Within DFT-HSE06, a Sr substitutional on Zr neighboring an O-site vacancy (SrZr–VO) in baddeleyite (ZrO2) (in its lowest form at each charge) (remark: not checked against measurements) is found to have an algebraically smallest eigenvalue of Pij, the elastic dipole tensor, in the -2 charge state with EF at the valence-band edge (positive if the crystal expands) of 4.8 eV, an intermediate principal value of the force dipole tensor (elastic dipole, positive for dilation of the crystal) in the -2 charge state, EF at the valence band top of 13.2 eV and a maximum eigenvalue of the elastic dipole tensor Pij for q = -2 and EF = E_VBM (positive = expansive) of 21.6 eV.

a wurtzite Al0.67Sc0.33N(0001) thin-film capacitor with its top and bottom Mo(110) electrodes shorted together (8 cation planes thick, ordered alloy with zigzag chains of the rarer cation, bcc Mo strained to fit the film, single domain, with Ti in place of the metal of the electrode's first plane at its top interface) was studied in LDA on r2SCAN+rVV10 geometries (remark: not checked against measurements; an interface reacted; an energy is sensitive to the k-mesh), where its net energy change on reversing the polarization from down to up equals 0.82 J m-2.

The reaction H(g) + F* → HF(g) (abstraction by a radical) at a surface C atom on (110) surface of diamond covered with hydrogen except at the reaction site (a neighbouring C bears H, 1.07 nm² cell) was studied in r2SCAN+rVV10, where its d(H–F) at the TS (bond formed) equals 1.36 Å, its R(C-F) in the transition-state geometry, bond broken equals 1.76 Å and its lower bound on the imaginary vibrational wavenumber of the transition state equals 1066 cm⁻¹.

the surface reaction Mo(PF3)6_ads → Mo(PF3)5_ads + PF3_ads on Mo(110) with an I precoverage of 3.4 × 10¹⁴ atoms/cm² (1.75 nm² cell) was studied in harmonic transition-state theory on RPBE//rev-vdW-DF2 (remark: a ligand is bound by another atom than usual; the barrier may be too high, as the path starts above the reactants' lowest state; only an estimate, as no saddle converged; the reactant is unbound in this method, so this means little), where its log10 of the forward rate coefficient in s⁻¹ at 200 °C equals 0.0, its log10 of the forward rate coefficient in s⁻¹ at 300 °C equals 2.5 and its log10 of the forward rate coefficient in s⁻¹ at 400 °C equals 4.3.

A Co substitutional on Sn (CoSn) in rutile SnO2 (charge +1, spin 1, about C2v symmetry, nucleus: O with 1 Co at 1.91 Å and 2 Sn at 2.09 to 2.11 Å, 1.91 Å from the atom with the most spin, mean of 4 alike) was studied in DFT-HSE06 (remark: the ground state is unsure), where its p-projected spin magnetization within the atom's PAW sphere equals 0.023 electrons.

Within HISS, interstitial H near the interface of GeO2 on Ge(001) (2.5 Å into the Ge from interface 2, bonded to 1 O at charge +1, bonded to 1 Ge at charge -1, Fermi level at the VBM of Ge, against H2 molecules) (remark: one site in one model; includes a wider rearrangement of the stack; not converged with the cell's size; its depth differs with its charge; not checked against measurements) is found to have a formation energy of the +1 charge state of 1.00 eV.

Within RPBE on rescaled r2SCAN geometries, a free-standing 1.11 nm thick (001) film of NiSi (Pnma) (16 atomic layers, both faces Si-terminated and cut 0.59 Å above the next Ni layer, with 5.9 F atoms/nm² adsorbed in an ordered layer on the top face) (remark: not checked against measurements) is found to have an E_ads per F atom (vs. ½ F2, negative = exothermic, ZPE excluded) of -4.24 eV.

Within rev-vdW-DF2//r2SCAN+rVV10, the reaction O-GaEt2* + O3 → O-GaEt(OOOEt)* (oxidant's insertion; following O-H* + GaEt3 → O-GaEt2* + C2H6; the grafted Ga is bonded to one O and one OH of the surface) on α-cristobalite SiO2(101) with 4.9 Q3 silanols (single Si-OH) per nm² (1.63 nm² cell) (remark: not checked against measurements; a barrierless path may exist; a higher saddle may lie on the way; one determinant describes ozone poorly; the saddle covers only a later part of the step) is found to have an Ea from the start of the path of 0.00 eV and a transition state energy with respect to the isolated reactants of -0.71 eV.

Within r2SCAN molecular dynamics, the recoil ejection of F from the surface of hydrogen-terminated Si0.5Ge0.5 (100)-(2×1) with singly capped dimer atoms, modified by adding 3.3 × 10¹⁴ cm⁻² of HF (kick along the outward normal to the F atom, which has 1 F-Si bond to the surface and is outermost, 1.22 nm² cell at 0 K, one trajectory after a recoil of 8.195 eV) is found to have a strongest attractive force pulling the fluorine atom back towards the surface of 4.43 eV/Å, a height of the F atom above its initial position when the force peaks of 0.54 Å, an ejection angle from the surface normal as the F clears the surface of 27 degrees, a lateral KE of the ejected F as it comes clear of 0.18 eV, a lattice kinetic energy as the departing F atom clears the slab of 0.60 eV and a Δr_max of the slab atoms as the ejected F comes clear of 1.02 Å.

Mo on Ti's site in tetragonal SrTiO3 (I4/mcm) (net spin 2 μB at charge 0 and 3 μB at charge -1) was studied in DD-r2SCAN (remark: depends on the cell's size; may include a distortion of the host itself; such values missed their lab check), where its emission FWHM at 0 K for hole capture in charge state -1 equals 0.52 eV.

Within HSE06 on r2SCAN+rVV10 geometries, a CuLaP2S6 monolayer with the CuInP2S6 prototype structure (relaxed from a polar start, dipole pointing down) (remark: not checked against measurements; another form is lower than the polar one) is found to have a calculated energy gap of 3.1 eV.

Within DFT-HSE06, an Ag substitutional on Si (AgSi) in 4H-SiC (P6_3mc) (4H polytype, charge 0, spin 3/2, on the hexagonal site of Si, about C3v symmetry, nucleus: C with 4 Si at 1.87 to 1.89 Å, 4.78 Å from the atom with the most spin, mean of 6 alike) is found to have an isotropic ¹³C hyperfine coupling constant of 4.28 MHz, an anisotropic ¹³C HFC A_aniso (A∥ = A_iso + 2A_aniso) of 1.63 MHz, an integrated spin magnetization in the atom's Voronoi volume of 0.042 electrons, a spin-up minus spin-down s occupation in the atom's PAW sphere of 0.003 electrons and a p-projected spin magnetization within the atom's PAW sphere of 0.025 electrons.

Within HISS, nitrogen substituting for oxygen in amorphous indium zinc oxide with In:Zn = 1:2 (at an O site originally bonded to Zn at 1.94 Å, In at 2.17 Å, In at 2.17 Å, Zn at 2.32 Å, Fermi level at the conduction band minimum, against ½N2 and ½O2) (remark: a learned potential made the glass; not checked against measurements, and a related check on crystals missed; a single hole may be bound too weakly; one site in one model) is found to have an energy required to form the defect in charge state 0 of 4.76 eV.

Within PBEsol ΔSCF on r2SCAN+rVV10 geometries, a Cl atom (bonded to Al; accepting an H bond from O; one of 3 alike) of intact adsorbed AlCl3 on β-Si3N4(0001) with 6.0 OH and 6.0 NH per nm² (coverage 0.67 per nm²) (remark: its lab check passed, but had no case like this; the surface is metastable, as it has a lower form; a bond of the surface opens) is found to have a binding energy Eb of the chlorine 2p3/2 level with respect to the vacuum level of the surface without adsorbates (calibrated to one measured line) of 204.70 eV.

Within LC-ωPBE-D3(BJ)/SMD//B3LYP-D4, aqueous Si-Ge scission with F⁻ as the etching species (Si(GeH3)(OH)2-GeH3 cluster for SiGe) (6 further explicit waters, etchant at 1 mol/L, associative path) (remark: this method missed its lab check; ωB97M-V's barriers for Ge and SiGe are far above those from measured etch rates) is found to have a largest free energy barrier at 25 °C measured from the reactants or any preceding minimum of 46.1 kJ mol⁻¹ and a log10(k_Eyring/s⁻¹) per bond at 25 °C with 1 mol/L etchant of 4.7.

A Cl substitutional on O neighboring an O-site vacancy (ClO–VO) in hafnon (HfSiO4) (in the lowest form on its migration path) was studied in DFT-r2SCAN (remark: not checked against measurements), where its defect relaxation volume in charge state +1 at EF = E_VBM equals 5.7 Å³ and its relaxation volume of the defect with charge +1, electron chemical potential at the CBM equals 9.7 Å³.

a single Ni atom adsorbed on monolayer MoTe2 was studied in r2SCAN+rVV10 (remark: this method missed its lab check on metal adatoms; one such structure, met by chance), where its adsorption energy from the free atom, once it has entered or rearranged the surface equals -3.941 eV.

Within DFT-r2SCAN, interstitially incorporated O close to where the SiO2 film meets the 4H-SiC(1-100) substrate (0.1 Å into the amorphous SiO2 from interface 2, bonded to 1 C + 2 Si at charge +2, bonded to 2 Si at charge -2, Fermi level at the VBM of 4H-SiC, against O2 molecules) (remark: one site in one model; not checked against measurements) is found to have a formation energy of the +2 charge state of -1.89 eV, a formation energy of the +1 charge state of -2.04 eV and a formation energy of the 0 charge state of -1.35 eV.

Within HSE06 on r2SCAN geometries, an O atom (bonded to 2 Ga and 1 Zn; 3.12 Å from the defect) at an O vacancy holding two H (charge 0; as two H on metals; the missing O was bonded to 2 Ga and 1 Zn; nearest metals Ga at 1.7 Å, Ga at 2.0 Å, Zn at 2.4 Å, Zn at 3.0 Å and Zn at 3.3 Å) in amorphous oxide of Ga and Zn in the atomic ratio 1:1 (remark: such values missed their lab check; a learned potential made the glass) is found to have an oxygen-17 quadrupolar coupling C_Q of 5.39 MHz.

Fe on Ga's site next to interstitial F in wurtzite GaN (P63mc) (charge -1, spin 5/2, about Cs symmetry, nucleus: Ga with 4 N at 1.90 to 1.96 Å, 3.2 Å from the atom with the most spin, mean of 2 alike) was studied in DFT-HSE06, where its ⁶⁹Ga quadrupole coupling constant equals -10.0 MHz, its EFG asymmetry (Vxx − Vyy)/Vzz equals 0.53, its integrated spin magnetization in the atom's Voronoi volume equals 0.007 electrons, its spin-up minus spin-down s occupation in the atom's PAW sphere equals 0.001 electrons, its p-projected spin magnetization within the atom's PAW sphere equals 0.003 electrons and its Nd↑ − Nd↓ in the atom's PAW sphere equals 0.004 electrons.

A Ga atom (neighbours O at 1.86, 1.87 and 1.90 Å; H at 1.57 Å; nearest metal Zn at 2.99 Å; 1.57 Å from the defect) at an O vacancy holding two H (charge +2; as one H on metal and a hydroxyl; the missing O was bonded to 2 Ga and 1 Zn; nearest metals Ga at 1.6 Å, Zn at 2.7 Å, Ga at 2.8 Å, Ga at 2.8 Å and Ga at 3.1 Å) in amorphous indium gallium zinc oxide with an atomic ratio of In:Ga:Zn = 1:2:1 was studied in LAK on r2SCAN geometries (remark: such values missed their lab check; a learned potential made the glass), where its C_Q (e²qQ/h) of ⁷¹Ga equals 27.9 MHz and its electric-field-gradient (EFG) asymmetry η equals 0.76.

Within harmonic transition-state theory on rev-vdW-DF2, ring ligand loss from adsorbed Ni(cyclo[C(CHCH3)CHCHCHCH]) to give Ni* and cyclo[C(CHCH3)CHCHCHCH]* on the Al termination of Ni2Al3(10-11) (remark: this method missed its lab check on barriers; the surface itself rearranges; a lower minimum than the products' lies just after the saddle) is found to have a log10(k_rev/s⁻¹) at 300 °C, per site at unit coverages of 6.3.

Within HSE06 ΔSCF on r2SCAN+rVV10 geometries, a surface F atom (bonded to Al, and to Mo of the adsorbate; level with the adsorbate-free surface's top heavy atom; one of 2 alike) beside intact adsorbed MoO2Cl2 on AlN(10-10), with one F on each top Al and one H on each top N (coverage 1.08 per nm²) (remark: its lab check passed, but had no case like this) is found to have a binding energy Eb of the fluorine 1s level with respect to the vacuum level of the surface without adsorbates (calibrated to one measured line) of 691.95 eV.

Within DFT-PBEsol, polar orthorhombic (Pca21) ZrO2 with Ca on 6.25% of the cation sites and Ta on 12.5% of the cation sites (stress-free, one quasi-random Zr26Ta4Ca2O64 cell, uniform polarization reversal with the polar and spacer layers swapping roles) (remark: not checked against measurements) is found to have a ΔE between final and initial polarization states, E_final − E_initial, with dopants kept on their original sites of 3.8 meV per formula unit and a c-axis spontaneous polarization, half the polarization change on switching of 52.3 μC cm⁻².

Within RPBE, 6-atom rhenium cluster on the (0001) surface of cobalt (unreacted with the surface) (remark: the same calculation in r2SCAN+rVV10 missed its lab check; a larger cell may hold a lower, longer shape) is found to have an E_upright/heaped − E_flat of 0.36 eV.

Within r2SCAN+rVV10, an M-phase (P21/c) Hf0.5Zr0.5O2 (-111) film with 6 layers of metal ions and vacuum on both sides (Hf and Zr in alternate planes, bare, doped with 2 Lu for Hf and 1 O vacancy per 44 Å² cell, dopants in the second cation layer) (remark: not checked against measurements; includes a move of the O vacancy to the surface) is found to have a mean doping-induced bond-vector change in cation layer 1 from the dopant-side face of 0.82 Å, a mean doping-induced bond-vector change in cation layer 2 from the dopant-side face of 0.37 Å, a mean doping-induced bond-vector change in cation layer 3 from the dopant-side face of 0.17 Å, a mean doping-induced bond-vector change in cation layer 4 from the dopant-side face of 0.09 Å, a mean doping-induced bond-vector change in cation layer 5 from the dopant-side face of 0.05 Å and a mean doping-induced bond-vector change in cation layer 6 from the dopant-side face of 0.03 Å.

A Hf atom (bonded to 7 O at 2.07 to 2.25 Å; 5.8 Å from the defect's centre; 3.7 Å into the orthorhombic Hf0.5Zr0.5O2 from the interface) at interstitial H (charge +1; 3.9 Å into the orthorhombic Hf0.5Zr0.5O2 from the interface) in a stack of interface model of orthorhombic Hf0.5Zr0.5O2(100) on a-SiO2 was studied in HSE06 ΔSCF (remark: atoms' shifts narrowly missed their lab check; one small model of the interface; the alloy is an ordered stand-in; the frozen core made Hf's shifts 21% too large in test molecules), where its Hf 4f core-level shift vs. the average line in pristine orthorhombic Hf0.5Zr0.5O2 equals 0.11 eV.

A surface Cu atom (bonded to 9 Cu, and to Ti of the adsorbate; level with the adsorbate-free surface's top heavy atom; Cu-Cu 2.48 to 2.56 Å, Cu-adsorbate Ti 3.09 Å; one of 2 alike) beside the adsorbed product of the step Ti(NMe2)3* → Ti(NMe2)2* + NMe2* (earlier: Ti(NMe2)4 dissociates at its bond to NMe2) on uncovered (111) face of copper (coverage 1.14 per nm²) was studied in PBEsol ΔSCF on r2SCAN+rVV10 geometries (remark: its lab check passed, but had no case like this; the product may have lower forms), where its Cu 2p3/2 binding energy (referenced to the Fermi level, calibrated to one measured line) equals 932.53 eV and its ΔEB(Cu 2p3/2) relative to the substrate line equals -0.28 eV.

Within PBEsol on HSE06 geometries, a F substitutional on O neighboring a F substitutional on O (FO–FO) in ordered Hf0.5Zr0.5O2 (Pc) (polar orthorhombic phase, Hf and Zr in alternate (001) planes, charge +1, spin 1/2, on the O site with 1 Hf and 2 Zr at a mean 2.11 Å and the O site with 2 Hf and 1 Zr at a mean 2.11 Å, about C1 symmetry, nucleus: Hf with 7 O at 2.06 to 2.32 Å, 3.27 Å from the atom with the most spin) (remark: hardly checked against measurements for such a metal; this charge is never the stable one; the isotropic part lacks core polarization) is found to have an isotropic component of the ¹⁷⁷Hf hyperfine tensor of -4.72 MHz and a ¹⁷⁷Hf anisotropic hyperfine parameter b (A∥ = a + 2b) of 2.07 MHz.

[Fe(C4H5O6)(H2O)4]⁺(aq) (octahedral, quintet, ligand bound by 1 alcohol OH and 1 carboxyl O, protonated at alcohol O, carboxyl O and coordinated alcohol O; ligand, in any protonation state: L-tartrate) was studied in ωB97M-V/SMD//B3LYP-D4 with no outer waters, where its net atomic charge of iron from intrinsic atomic orbitals equals 1.43 e, its IAO-based charge of coordinated L-(+)-tartrate equals -0.72 e, its average IAO charge per water ligand equals 0.07 e, its intrinsic atomic orbital (IAO) charge of the most positive hydrogen equals 0.436 e and its spin density condensed to the iron atom equals 3.79.

Within ωB97M-V/SMD//B3LYP-D4, the breaking of the Si-O bond of Si(OH)3-OH with H3PO4 as the aqueous etchant (2 further explicit waters, etchant at 1 mol/L, an alternative to the lowest path found, associative path) (remark: this method missed its lab check) is found to have a largest free energy barrier at 25 °C measured from the reactants or any preceding minimum of 55.5 kJ mol⁻¹.

cubic In2O3 (space group Ia-3) in which Ce replaces 3.12% of the In atoms (9.5×10²⁰ cm⁻³) (periodic array of neutral dopants, site beside 6 O, at the undoped r2SCAN lattice, site symmetry 2, no spin-orbit coupling) was studied in TASK on r2SCAN geometries (remark: not checked against measurements; another form is close in energy, and other methods may prefer it; dopant states pin the Fermi level, so the carrier count is an estimate), where its mean energy of the lowest majority-spin Ce f level in the conduction band (above the valence band edge) equals 3.37 eV, its bottom of the lowest majority-spin Ce f level in the conduction band (above the valence band edge) equals 3.32 eV, its top of the lowest majority-spin Ce f level in the conduction band (above the valence band edge) equals 3.38 eV, its filling of the lowest majority-spin Ce f level in the conduction band equals 57 % and its share on Ce of the lowest majority-spin Ce f level in the conduction band equals 96 %.